crystal	space group	system	functional	electronic DOS in a window of about ±0.4 eV centered on the Fermi energy [states/eV per atom]
In2GaP2As	P-3m1	-	DFT (r2SCAN)	0.431
Nb3GaC	Cmcm	neutral Nb vacancy (15-fold site), 30-atom cell	rMS-RPBEl	0.498